Computed values

Task: estimate the r2SCAN result for niobium replacing zirconium (4-fold site) in tetragonal Zr3Ge2 (zirconium germanide) (space group P4/mbm) (substituted fraction x = 1/18).
Answer: electronic DOS in a window of about ±0.4 eV centered on the Fermi energy 0.653 states/eV per atom

Q: What does HSE06 give for tetragonal Ca2Pd4InSb3 (calcium palladium indium antimonide) (space group P-4m2)?
A: The electronic DOS in a window of about ±0.4 eV centered on the Fermi energy is 0.407 states/eV per atom.

Task: estimate the rVV10 result for monoclinic tantalum triselenide (space group P21/m).
Answer: electronic DOS in a window of about ±0.4 eV centered on the Fermi energy 0.197 states/eV per atom

Task: estimate the mBEEF result for a neutral iridium vacancy in cubic VIrCoGa intermetallic (space group F-43m) (32 atoms per supercell).
Answer: electronic DOS in a window of about ±0.4 eV centered on the Fermi energy 0.483 states/eV per atom, spin polarisation in the vicinity of the Fermi level 61.04 %, M_tot per cell 13.01 μ_B and maximum local spin moment 1.617 μ_B

Task: estimate the HISS result for La4AsPSe2 (space group C2).
Answer: electronic DOS in a window of about ±0.4 eV centered on the Fermi energy 0.316 states/eV per atom

Task: estimate the vdW-DF2 result for tin replacing platinum in rhombohedral PtTe (platinum telluride) (space group R-3m) (substituted fraction x = 1/14).
Answer: electronic DOS in a window of about ±0.4 eV centered on the Fermi energy 0.480 states/eV per atom

Task: estimate the r2SCAN result for a neutral aluminum vacancy in tetragonal PtAlO4 (platinum aluminum oxide) (space group I41md) (24 atoms per supercell).
Answer: electronic DOS in a window of about ±0.4 eV centered on the Fermi energy 0.594 states/eV per atom

Q: What does r2SCAN give for hexagonal ytterbium diboride (space group P6/mmm) (remark: doubtful)?
A: The electronic DOS in a window of about ±0.4 eV centered on the Fermi energy is 3.059 states/eV per atom.

Q: What does MGGAC give for a neutral zirconium vacancy in tetragonal ZrTaNb2 intermetallic (space group P4/mmm) (32 atoms per supercell)?
A: The electronic DOS in a window of about ±0.4 eV centered on the Fermi energy is 1.285 states/eV per atom.

Q: What does r2SCAN give for ruthenium replacing titanium in tetragonal Pb2TiNbO6 (lead titanium niobium oxide) (space group P4/mmm) (substituted fraction x = 1/4)?
A: The electronic DOS in a window of about ±0.4 eV centered on the Fermi energy is 0.161 states/eV per atom.

Task: estimate the PBEsol result for a neutral zinc antisite on the nickel site (next to 10 Ni and 2 Zn) in cubic Ni7Zn intermetallic (space group Fm-3m) (32 atoms per supercell).
Answer: electronic DOS in a window of about ±0.4 eV centered on the Fermi energy 1.278 states/eV per atom, spin polarisation in the vicinity of the Fermi level -40.74 %, M_tot per cell 11.34 μ_B and maximum local spin moment 0.491 μ_B

Q: What does r2SCAN+SOC give for fcc palladium?
A: The electronic DOS in a window of about ±0.4 eV centered on the Fermi energy is 1.740 states/eV per atom.

Task: estimate the HSE06 result for hafnium replacing lanthanum (site 1 of 2) in monoclinic La6PtSe5 (lanthanum platinum selenide) (space group C2/m) (substituted fraction x = 1/18).
Answer: electronic DOS in a window of about ±0.4 eV centered on the Fermi energy 0.436 states/eV per atom

Q: What does HSE06 give for Ca2Y4Au4ZnAgIn6 (space group Imm2)?
A: The electronic DOS in a window of about ±0.4 eV centered on the Fermi energy is 0.288 states/eV per atom and the energy of mixing ΔE_mix (reference states: CaY2Au2AgIn3 and CaY2Au2ZnIn3, both in space group Imm2) is -3.341 meV/atom.

Q: What does r2SCAN+SOC give for monoclinic Sr3Pd8Au intermetallic (space group C2/m)?
A: The electronic DOS in a window of about ±0.4 eV centered on the Fermi energy is 0.596 states/eV per atom.

Task: estimate the LDA result for cadmium replacing gallium in rhombohedral Cr3GaN (chromium gallium nitride) (space group R-3m) (substituted fraction x = 1/7).
Answer: electronic DOS in a window of about ±0.4 eV centered on the Fermi energy 1.102 states/eV per atom